Task: estimate the DFT (PBEsol) result for the band of the Si-O stretch of O bonded to Hf and Si (mixed with the motion of the slab's own bonds; one mode per cell) at the reacting site after the step O-H* + HfCl4 → O-HfCl3* + HCl on amorphous SiO2 surface with 4.1 OH groups per nm² (1.5 nm² cell) (remark: not checked against measurements; one small patch, and a learned potential made the glass; the product may have lower forms).
Answer: surface-normal component of the infrared intensity per cell 270 km/mol

Q: What does rev-vdW-DF2 give for the band of the scissor of CH2 bonded to two C (one mode per cell) at the reacting site after the step N-H* + Ru(EtCp)(dmpd) → N-Ru(EtCp)* + Hdmpd (dmpd = 2,4-dimethylpentadienyl) on β-Si3N4(0001) with NH2 and NH coverages of 6.0 and 6.0 nm⁻² (1.5 nm² cell) (remark: not checked against measurements; the product may have lower forms)?
A: The surface-normal component of the infrared intensity per cell is 0.3 km/mol.

Q: What does r2SCAN+rVV10 give for the band of the antisymmetric Si-O stretch of O bonded to C and Si (mixed with the O-C stretch of CH3 bonded to O; one mode per cell) at the reacting site after the step Si-H* + Si(nPr)(OMe)3 → Si-Si(nPr)(OMe)2* + MeOH on dimerized Si(100) slab (2×1 reconstruction, one terminal H per dimer atom) (1.2 nm² cell) (remark: not checked against measurements; the product may have lower forms)?
A: The surface-normal component of the infrared intensity per cell is 8.7 km/mol.

Task: estimate the r2SCAN+rVV10 result for the band of the O-H stretch of hydrogen-bonded OH bonded to Ga (one mode per cell) at the reacting site before the step O-HfCl3* + H2O → O-HfCl2(OH)* + HCl (earlier: HfCl4 binds at O-H and loses Cl as HCl) on amorphous InGaZnO4 surface with 6.9 OH groups per nm² (1.2 nm² cell) (remark: not checked against measurements; one small patch, and a learned potential made the glass; other bonds also changed, which the equation doesn't show).
Answer: surface-normal component of the infrared intensity per cell 0.9 km/mol